- TiVC (space group I-42d): r2SCAN meta-GGA formation energy from the elements -0.63 eV atom⁻¹